Simulation summary

With r2SCAN shifted to the HSE06 gap, we obtain for NaNdSe₂O₈ (space group I4̄m2, #119) a long-wavelength refractive index of 1.72, a high-frequency dielectric constant of 2.97, a real part of the complex refractive index at 589 nm of 1.74, a birefringence Δn at long wavelengths of 0.079, a birefringence Δn at 589 nm of 0.082 and a V-number of 54.
With r²SCAN, we obtain for Ca₂SrBa₈ (space group C2/m, #12) a minimum Ca–Ca interatomic distance of 3.86 Å, a shortest Ba–Ca bond length of 4.15 Å and a shortest Ba–Sr bond length of 4.31 Å.
With r2SCAN+U, we obtain for UKCsCl₆ (space group P3̄1c, #163) a Cs-site Vzz of 0.45 ×10²¹ V/m², a (Vxx − Vyy)/Vzz at the Cs site of 0.00, a magnitude of CQ(Cs) of 0.037 MHz, a highest Cs NQR frequency of 0.008 MHz, a K-site Vzz of 0.81 ×10²¹ V/m² and a (Vxx − Vyy)/Vzz at the K site of 0.00.
Calculations on AgSc₂Se (space group Cmcm, #63) with r²SCAN yield an interband imaginary permittivity ε″ at 0.5 eV of 71, an interband imaginary permittivity ε″ at 0.75 eV of 41, an interband imaginary permittivity ε″ at 1 eV of 23, an interband imaginary permittivity ε″ at 1.25 eV of 19, an interband imaginary permittivity ε″ at 1.5 eV of 14 and an interband imaginary permittivity ε″ at 2 eV of 7.6.
With r²SCAN, we obtain for Cu₉Mn₃Nd₂P₇ (space group P6̄, #174) (remark: 4f moments left out) a slope of ln(magnetic moment) vs. ln(volume) of 0.43 and a K of 116 GPa.
Calculations on CaSHCl (space group C2/m, #12) with r2SCAN+rVV10 yield a mean Ca Bader volume of 13.5 Å3, a mean H Bader volume of 7.0 Å3, a mean S Bader volume of 33.8 Å3 and a mean Cl Bader volume of 35.7 Å3.
With r²SCAN, we obtain for InAuPdMg (space group F4̄3m, #216) a number of electrons in occupied 4d states per Pd atom of 9.5, an occupied Pd 4d band center relative to the Fermi level of -3.03 eV, a number of electrons in occupied 5d states per Au atom of 9.7, an occupied Au 5d band center relative to the Fermi level of -5.28 eV, a number of electrons in occupied 5s states per In atom of 1.3 and an occupied In 5s band center relative to the Fermi level of -6.44 eV.
With r²SCAN, we obtain for Zr2Ni2GaSb (space group I-42d) a G-modulus of 81.4 GPa, a Young's modulus (Y) of 204 GPa, a Poisson ratio of 0.25, a D_calc of 7.55 g/cm3, a K of 136 GPa and a universal anisotropy factor AU of 0.03.